Simulation summary

## Co4Ir3 (I4/mmm, No. 139)
r2SCAN meta-GGA results
net magnetic moment μ: 0.00 μB/atom

## FeCoB (Fmmm, No. 69)
r2SCAN meta-GGA results
iron site moment: 2.40 μ_B
cobalt site moment: 1.50 μ_B
boron site moment: -0.12 μ_B

## NaCa3Sb2H (Immm, No. 71)
r²SCAN with spin–orbit coupling results
spin-splitting energy ΔE (VB): 0.00 meV
spin-splitting coefficient αVB: 0.00 eV Å
conduction band spin-splitting energy: 0.00 meV
spin-splitting parameter α of the conduction band: 0.00 eV Å

## α-Sr2VO4 (I4/mmm)
r²SCAN+U results
ratio of bulk modulus to shear modulus: 1.76
longitudinal sound velocity: 6.64 km s⁻¹
shear wave velocity: 3.77 km s⁻¹
average elastic wave velocity vm: 4.20 km s⁻¹
Debye temperature θD: 526 K
minimum lattice thermal conductivity: 1.4 W/mK

## Sr2Pt4GaSi3 (P-4m2, No. 115)
r2SCAN meta-GGA results
ε″ (interband, 3 eV): 7.2
ε″ (interband, 5 eV): 5.4

## C6H6LiNO4 (P2_1/c, No. 14)
r²SCAN+rVV10 results
n(H 1s) per atom summed over filled states: 0.6
occupied H 1s band centre relative to the VBM: -6.32 eV

## ScGa4 (Imma)
r2SCAN meta-GGA results
reflectivity (450 nm): 70 %
reflectivity (550 nm): 71 %
reflectivity (633 nm): 73 %
reflectivity (650 nm): 73 %

## Ca2VO4 (P21/c)
r²SCAN+U results
me*: 9.60 m₀

## CdSbO2F (P2_1/m, No. 11)
r²SCAN+rVV10 results
theoretical smallest direct gap including spin–orbit coupling (SOC): 2.60 eV

## NaBaRhH6 (F-43m, No. 216)
r2SCAN meta-GGA results
n-type DOS effective mass: 1.4 m₀
effective conduction band density of states (300 K): 4.1e+19 per cm³
spacing of the two lowest CBs: 2.40 eV
VB1–VB2 splitting: 0.00 eV

## Hf4GaBi (I422)
r2SCAN meta-GGA results
average volume per atom: 21.3 Å^3/atom

## YMg3Cu8 (R3m)
r2SCAN meta-GGA results
N(EF): 0.51 per eV per atom

## Rb5Pu3O12 (P-62m, No. 189)
HSE06 hybrid DFT results
theoretical bandgap Eg for a single spin orientation: 3.84 eV

## ScZr2NiCu2In3 (Amm2, No. 38)
r2SCAN meta-GGA results
zirconium site moment: 0.09 μ_B

## KRh2In9 (P6/mmm)
r2SCAN meta-GGA results
average K Bader charge: 0.78 e
average Rh Bader charge: -1.01 e
average In Bader charge: 0.14 e

## Sc4Rh3Au (P4/mmm, No. 123)
r2SCAN meta-GGA results
reflectance dip wavelength: 410 nm
R at the reflectance dip: 28 %